Simulation summary

ordered InSb₀.₂₅As₀.₇₅ (P-43m) by PW91 (remark: doubtful) -> G_Hill 17.32 GPa, isotropic Young's modulus in the Voigt–Reuss–Hill (VRH) scheme 46.23 GPa, second-order elastic constant C11 63.59 GPa, second-order elastic constant C12 38.23 GPa, second-order elastic constant C44 21.34 GPa, Poisson's ratio νH in the Hill approximation 0.335
rocksalt tantalum nitride by PET-OMat-S (machine-learned potential) -> G_Hill 73.58 GPa, isotropic Young's modulus in the Voigt–Reuss–Hill (VRH) scheme 203.9 GPa, second-order elastic constant C11 599.5 GPa, second-order elastic constant C12 145.6 GPa, second-order elastic constant C44 26.25 GPa, Poisson's ratio νH in the Hill approximation 0.386; vs measured: TaN (hexagonal): Young's modulus = 590 GPa
ordered Si₀.₅Ge₀.₅ (Pmma) by GGA-PBEsol -> G_Hill 55.48 GPa, isotropic Young's modulus in the Voigt–Reuss–Hill (VRH) scheme 135.8 GPa, Poisson's ratio νH in the Hill approximation 0.223, Vickers hardness (empirical model) 8.378 GPa, longitudinal wave velocity of the polycrystalline aggregate 6.320 km/s
ScTaAl₂As₂ (F222) by PET-OMAD-S (machine-learned potential) -> G_Hill 73.94 GPa, isotropic Young's modulus in the Voigt–Reuss–Hill (VRH) scheme 183.0 GPa, Poisson's ratio νH in the Hill approximation 0.237, longitudinal wave velocity of the polycrystalline aggregate 5.483 km/s, transverse acoustic velocity vT in polycrystalline form 3.217 km/s, elastic Debye temperature θD 415.9 K
PdNi₃SiGe₃ (Pm) by MACE-MPA-0 (machine-learned potential) -> G_Hill 53.72 GPa, isotropic Young's modulus in the Voigt–Reuss–Hill (VRH) scheme 141.6 GPa
Sr2ZrPbO6 (P4/mmm) by SevenNet-l3i5 (machine-learned potential) -> G_Hill 68.24 GPa, isotropic Young's modulus in the Voigt–Reuss–Hill (VRH) scheme 174.7 GPa, second-order elastic constant C11 221.2 GPa, second-order elastic constant C12 104.8 GPa, second-order elastic constant C13 71.21 GPa, second-order elastic constant C33 252.5 GPa
BiTi₂SbO₆ (Cm) by PET-OMat-S (machine-learned potential) -> G_Hill 28.94 GPa, isotropic Young's modulus in the Voigt–Reuss–Hill (VRH) scheme 74.25 GPa
HfCo₂Cu (P3m1) by MACE-MPA-0 (machine-learned potential) -> G_Hill 22.78 GPa, isotropic Young's modulus in the Voigt–Reuss–Hill (VRH) scheme 64.06 GPa, second-order elastic constant C11 133.5 GPa, second-order elastic constant C12 109.2 GPa, second-order elastic constant C13 84.55 GPa, second-order elastic constant C33 206.8 GPa
Cr₄GaSiC₂ (P-6m2) by PET-OMat-S (machine-learned potential) -> G_Hill 106.9 GPa, isotropic Young's modulus in the Voigt–Reuss–Hill (VRH) scheme 268.4 GPa, second-order elastic constant C11 304.8 GPa, second-order elastic constant C12 98.94 GPa, second-order elastic constant C13 130.9 GPa, second-order elastic constant C33 321.0 GPa
HfMoN₂ (P-6m2) by PET-OMat-S (machine-learned potential) -> G_Hill 145.4 GPa, isotropic Young's modulus in the Voigt–Reuss–Hill (VRH) scheme 370.5 GPa, second-order elastic constant C11 406.7 GPa, second-order elastic constant C12 129.6 GPa, second-order elastic constant C13 225.8 GPa, second-order elastic constant C33 575.3 GPa
SI₂ (sulfur diiodide) (P4₂/mnm), in the SeI₂ lattice by MACE-MPA-0+D3(BJ) (machine-learned potential) -> G_Hill 5.43 GPa, isotropic Young's modulus in the Voigt–Reuss–Hill (VRH) scheme 13.50 GPa, second-order elastic constant C11 8.72 GPa, second-order elastic constant C12 4.09 GPa, second-order elastic constant C13 3.51 GPa, second-order elastic constant C33 61.10 GPa
LaIn₂N₃ (P-3m1) by GGA-PBE -> G_Hill 55.96 GPa, isotropic Young's modulus in the Voigt–Reuss–Hill (VRH) scheme 147.6 GPa, second-order elastic constant C11 226.2 GPa, second-order elastic constant C12 98.27 GPa, second-order elastic constant C13 81.95 GPa
FeCoPtNi5 (P4/mmm) by PET-OMat-S (machine-learned potential) -> G_Hill 91.91 GPa, isotropic Young's modulus in the Voigt–Reuss–Hill (VRH) scheme 235.9 GPa, second-order elastic constant C11 256.4 GPa, second-order elastic constant C12 146.0 GPa, second-order elastic constant C13 142.8 GPa, second-order elastic constant C33 255.7 GPa
Ge₃Si₂C (P3m1) by PET-OMat-S (machine-learned potential) -> G_Hill 52.21 GPa, isotropic Young's modulus in the Voigt–Reuss–Hill (VRH) scheme 129.2 GPa, second-order elastic constant C11 147.1 GPa, second-order elastic constant C12 46.25 GPa, second-order elastic constant C13 40.99 GPa, second-order elastic constant C33 189.6 GPa
As2Te2ClI (P3m1) by PBE+D3(BJ) -> G_Hill 17.75 GPa, isotropic Young's modulus in the Voigt–Reuss–Hill (VRH) scheme 44.15 GPa, second-order elastic constant C11 68.80 GPa, second-order elastic constant C12 21.80 GPa, second-order elastic constant C13 14.29 GPa
PdCuAuSn (Pmm2) by PET-OMat-S (machine-learned potential) -> G_Hill 19.52 GPa, isotropic Young's modulus in the Voigt–Reuss–Hill (VRH) scheme 55.46 GPa, Poisson's ratio νH in the Hill approximation 0.421, longitudinal wave velocity of the polycrystalline aggregate 3.444 km/s, transverse acoustic velocity vT in polycrystalline form 1.275 km/s, elastic Debye temperature θD 168.3 K
Cs₂Ga₂SO₃ (R-3m) by SevenNet-0 (machine-learned potential) -> G_Hill 21.78 GPa, isotropic Young's modulus in the Voigt–Reuss–Hill (VRH) scheme 58.00 GPa, second-order elastic constant C11 120.2 GPa, second-order elastic constant C12 51.92 GPa, second-order elastic constant C13 26.96 GPa, second-order elastic constant C33 81.54 GPa
SnGe2SiO8 (C2) by SevenNet-0 (machine-learned potential) -> G_Hill 20.16 GPa, isotropic Young's modulus in the Voigt–Reuss–Hill (VRH) scheme 42.44 GPa, Poisson's ratio νH in the Hill approximation 0.052, longitudinal wave velocity of the polycrystalline aggregate 3.473 km/s, transverse acoustic velocity vT in polycrystalline form 2.387 km/s, elastic Debye temperature θD 304.4 K
Cd₆S₃SeTe₂ (P3m1) by PET-OMat-S (machine-learned potential) -> G_Hill 12.61 GPa, isotropic Young's modulus in the Voigt–Reuss–Hill (VRH) scheme 34.53 GPa, second-order elastic constant C11 63.76 GPa, second-order elastic constant C12 36.22 GPa, second-order elastic constant C13 30.87 GPa, second-order elastic constant C33 71.74 GPa
AsGaB₂N₄ (Pm) by MACE-MPA-0 (machine-learned potential) -> G_Hill 70.84 GPa, isotropic Young's modulus in the Voigt–Reuss–Hill (VRH) scheme 188.0 GPa, Poisson's ratio νH in the Hill approximation 0.327, longitudinal wave velocity of the polycrystalline aggregate 7.399 km/s, transverse acoustic velocity vT in polycrystalline form 3.752 km/s, elastic Debye temperature θD 598.2 K
MgTe (magnesium telluride) (F-43m) by CHGNet 0.3.0 (machine-learned potential) -> G_Hill 5.44 GPa, isotropic Young's modulus in the Voigt–Reuss–Hill (VRH) scheme 15.82 GPa, second-order elastic constant C11 62.40 GPa, second-order elastic constant C12 54.75 GPa, second-order elastic constant C44 6.89 GPa, Poisson's ratio νH in the Hill approximation 0.454
CoRh (P-6m2) by SevenNet-0 (machine-learned potential) -> G_Hill 57.48 GPa, isotropic Young's modulus in the Voigt–Reuss–Hill (VRH) scheme 151.4 GPa, second-order elastic constant C11 212.8 GPa, second-order elastic constant C12 118.4 GPa, second-order elastic constant C13 71.39 GPa, second-order elastic constant C33 294.9 GPa
monoclinic indium monoselenide by LDA -> G_Hill 18.26 GPa, isotropic Young's modulus in the Voigt–Reuss–Hill (VRH) scheme 46.47 GPa, Poisson's ratio νH in the Hill approximation 0.272
PdSe (palladium(II) selenide) (P4₂/mmc) by PET-OMat-S (machine-learned potential) -> G_Hill 12.44 GPa, isotropic Young's modulus in the Voigt–Reuss–Hill (VRH) scheme 35.34 GPa, second-order elastic constant C11 97.82 GPa, second-order elastic constant C12 39.04 GPa, second-order elastic constant C13 88.64 GPa, second-order elastic constant C33 160.9 GPa